First-principles data

Zr2N2S (0001)/tungsten disulfide (0001) heterojunction by r2SCAN+rVV10 with HSE06 band edges -> valence band offset E_v(Zr2N2S) − E_v(WS2) -0.23 eV, conduction band offset E_c(Zr2N2S) − E_c(WS2) -0.30 eV
Ru2Si/6H-SiC (000-1) Schottky junction by DFT-r2SCAN -> interface energy per unit area 1.50 J m-2
Sc5Si3/silicon (110) Schottky junction, with segregated P by DFT-r2SCAN -> interface energy per unit area 0.18 J m-2
MoO3 on MoSe2 by r2SCAN+rVV10 with HSE06 band edges (remark: unreliable, as it has next to no gap; this method failed a lab check: barrier for holes) -> valence band offset E_v(MoSe2) − E_v(MoO3) 2.789 eV
Y3Si5/In2AsP (110) Schottky junction by DFT-r2SCAN -> interface energy per unit area -0.17 J m-2
ScAlN2 (110)/nickel monoaluminide (110) stack by r2SCAN+rVV10 (remark: this method missed its lab check) -> ion-clamped dielectric constant of the film perpendicular to its plane 5.37
titanium diantimonide/AlGaN2 (000-1) Schottky junction by r2SCAN with HSE06 band edges (remark: this method failed its lab check) -> n-SBH 1.37 eV, p-SBH 2.81 eV
amorphous SiO2 on 3C-SiC(001) by r2SCAN with dielectric-dependent hybrid r2SCAN band edges (remark: a learned potential made the glass; this method missed its lab check) -> hole barrier height 3.66 eV, IPE barrier Φ_e 6.01 eV [experiment: the interface of SiO2 with SiC (3C): valence band offset 2.9 eV (SiC's edge is the higher)]